Simulation summary

Within GGA-PBE, Ga$_{2}$Al$_{2}$SbAs$_{3}$ [Fmm2, no. 42] is found to have a reciprocal of the direction-averaged inverse hole effective mass of 0.111 m₀ and a formation energy referenced to the P$\bar{4}$m2 phases of GaAlSb$_{2}$ and GaAlAs$_{2}$ of 17.96 meV/atom.

A sheet of 1T-HfSe2 [P-3m1] (1 layer) was studied in optB88-vdW, where its ionization energy equals 5.9 eV.

As$_{\mathrm{O}}$ in LaOH [P4/nmm, no. 129] (site fraction 1/8) was studied in AM05 (remark: doubtful), where its total magnetization of the cell equals 0.500 μ_B and its largest local spin magnetic moment μ$_{spin}$ equals 0.138 μ_B.

Neutral interstitial vanadium in ZrVSe$_{4}$ [Pc, no. 7] (24-atom simulation cell) was studied in GGA-PBEsol, where its max. displacement of host atoms equals 0.436 angstrom.

Within GGA-PBEsol, the (1 0 0) facet of InGaS$_{2}$ [Pmn2$_{1}$, no. 31] (thickness t = 7.5 Å) is found to have an ionization energy of 5.9 eV.

The (1 0 0) facet of Co$_{2}$AgCu$_{4}$ [C2/m, no. 12] (thickness t = 15.8 Å) was studied in vdW-DF-C09, where its net magnetic moment μ equals 0.5 μB/atom.

Within r²SCAN, the (11$\bar{2}$0) facet of Na$_{2}$ClBr [R$\bar{3}$m, no. 166] (thickness t = 15.9 Å) is found to have a computed bandgap of 4.7 eV.

S$_{\mathrm{Te}}^{×}$ (site 2 of 3) in Ga$_{4}$Te$_{3}$S [P3m1, no. 156] (32-site supercell, all Δμ = 0 relative to the elemental phases) was studied in vdW-DF2 (remark: doubtful: it includes the strain energy of another functional's geometry), where its defect formation enthalpy ΔH$_{f}$ equals -1.4 eV.